Simulation summary

According to an independent-particle absorption spectrum (r²SCAN+rVV10, shifted to HSE06's gap), CdI4Mg (#8) (gap: HSE06, wavelength: 589, thickness: 500) has a calculated absorption onset offset E_onset − E_g of 0.39 eV, a spread in the absorption edge across light polarizations of 0.30 eV, an optical absorption coefficient α at 589 nm of 0.00 per μm, a photovoltaic efficiency limit for an absorber thickness of 500 nm of 0.6 %, a refractive index n (λ = 589 nm) of 2.05 and a Δn(589 nm) of 0.049.

According to an independent-particle absorption spectrum (r²SCAN, shifted to HSE06's gap), LuNaS2 (#166) (gap: HSE06, wavelength: 589, thickness: 500) has a calculated absorption onset offset E_onset − E_g of 1.06 eV, a spread in the absorption edge across light polarizations of 0.03 eV, an optical absorption coefficient α at 589 nm of 0.00 per μm, a photovoltaic efficiency limit for an absorber thickness of 500 nm of 0.0 %, a refractive index n (λ = 589 nm) of 2.31 and a Δn(589 nm) of 0.136.